Computed values

Calculations on a H interstitial (H(i)) in monoclinic HfO2 (P2_1/c, no. 14) (total spin moment of 1 μB in the 0 charge state and 0 μB in the -1 charge state) with DD-r2SCAN (remark: one charge is never the lowest (negative U); the host also self-traps holes; such values missed their lab check) yield an emission FWHM at 0 K for hole capture in charge state -1 of 0.57 eV.
Calculations on a H interstitial (H(i)) in Si-I (total spin moment of 0 μB in the +1 charge state and 1 μB in the 0 charge state) with r2SCAN (remark: one charge is never the lowest (negative U); such values missed their lab check) yield a full width at half maximum of the emission band at 0 K for electron capture at charge +1 of 0.08 eV and an emission FWHM at 0 K for hole capture in charge state 0 of 0.08 eV.
Calculations on a Cr dopant on a Si site (Cr(Si)) in α-quartz O2Si (P3_221, no. 154) (total spin moment of 2 μB in the 0 charge state and 3 μB in the -1 charge state) with HISS (remark: such values missed their lab check) yield a full width at half maximum of the emission band at 0 K for electron capture at charge 0 of 0.64 eV and an emission FWHM at 0 K for hole capture in charge state -1 of 0.65 eV.
With HSE06, we obtain for Al at a substitutional site (Al(C)) in cubic diamond (C) (total spin moment of 1 μB in the 0 charge state and 0 μB in the -1 charge state) (remark: such values missed their lab check) a full width at half maximum of the emission band at 0 K for electron capture at charge 0 of 0.41 eV.
Calculations on a C vacancy defect (Vac(C)) in 4H-CSi (at the k site of C, total magnetic moment 0 μ_B for q = 0 and 1 μ_B for q = -1) with r2SCAN (remark: a lower electronic state was found; one charge is never the lowest (negative U); such values missed their lab check) yield an emission FWHM at 0 K for hole capture in charge state -1 of 0.38 eV.
Calculations on interstitial O in α-Al2O3 (R-3c) (net spin 1 μB at charge -1 and 0 μB at charge -2) with HSE06 (remark: one charge is never the lowest (negative U); such values missed their lab check) yield a full width at half maximum of the emission band at 0 K for electron capture at charge -1 of 0.88 eV and an emission FWHM at 0 K for hole capture in charge state -2 of 0.74 eV.
Calculations on a Mn dopant on a Ga site (Mn(Ga)) in wurtzite GaN (total spin moment of 2 μB in the +2 charge state and 3 μB in the +1 charge state) with r2SCAN (remark: such values missed their lab check) yield a full width at half maximum of the emission band at 0 K for electron capture at charge +2 of 0.47 eV.
With HSE06, we obtain for a vacancy of Ga in CuAu-I ordered InGaAs2 (P-4m2) (net spin 1 μB at charge -2 and 0 μB at charge -3) (remark: such values missed their lab check) an emission FWHM at 0 K for hole capture in charge state -3 of 0.08 eV.